Simulation summary

| Compound | Symmetry | Case | Functional | Remark | γ_surf [J/m^2] |
|---|---|---|---|---|---|
| Co19Si8B4 | C2 | (20-1) surface | r2SCAN | - | 2.52 |
| CaGaSn | P63/mmc | (10-14) surface | r2SCAN | - | 0.66 |
| Sr(SH)I | P63mc | (20-21) surface | r2SCAN+rVV10 | - | 0.37 |
| (20-1) monoclinic Mg2RuSi2 surface | C2/m, No. 12 | - | r2SCAN | - | 0.97 |
| Rh2CoAl | Fm-3m | (110) surface | r2SCAN | - | 2.06 |
| (100) tetragonal BiLi surface | P4/mmm, No. 123 | - | r2SCAN+rVV10 | - | 0.56 |
| (102) tetragonal Co3Ga16Y4 surface | P4/mmm, No. 123 | nonmagnetic calculation | r2SCAN | - | 1.34 |
| (10-14) rhombohedral AsSY2 surface | R-3m, No. 166 | - | r2SCAN | - | 0.73 |
| (110) monoclinic Ba2F6OTi surface | Cc, No. 9 | - | r2SCAN+U+rVV10 | - | 0.65 |
| (101) tetragonal AsIn4P3 surface | I-42m, No. 121 | - | r2SCAN+rVV10 | - | 0.99 |
| AgZnInTe3 | I-42d | (110) surface | r2SCAN+rVV10 | - | 0.39 |
| (11-22) hexagonal AlGeSr surface | P-6m2, No. 187 | - | r2SCAN | - | 0.73 |
| (120) orthorhombic antiperovskite Ba3GeO surface | - | - | r2SCAN | perhaps lowered by a distortion | 0.55 |
| PdGe2 | Pnnm | (101) surface | r2SCAN+rVV10 | - | 1.13 |
| (211) tetragonal Ge3Nb4Ta surface | I4/mcm, No. 140 | - | r2SCAN | - | 2.10 |
| (21-31) hexagonal Au4SrZn6 surface | P-6m2, No. 187 | - | r2SCAN | - | 0.95 |
| Y3ZnN | Pnma | (100) surface | r2SCAN | - | 1.36 |
| (132) monoclinic FeO6SrTe surface | C2, No. 5 | - | r2SCAN | may be polar | 1.11 |
| (10-14) hexagonal Ga2Ni3Zr surface | P63/mmc, No. 194 | - | r2SCAN | - | 1.81 |
| Ba6ZrS8 | Fm-3m | (311) surface | r2SCAN | - | 0.60 |
| (041) orthorhombic Ca2NiPd2 surface | Cmce, No. 64 | nonmagnetic calculation | r2SCAN | - | 1.07 |
| (10-2) monoclinic Sb3Se6Y surface | P21/m, No. 11 | - | r2SCAN+rVV10 | - | 0.28 |
| PbSb2O6 | P-31m | (0001) surface | r2SCAN | may be polar | 1.51 |
| (11-20) trigonal Fe5Sn surface | P-3m1, No. 164 | - | r2SCAN+rVV10 | - | 2.08 |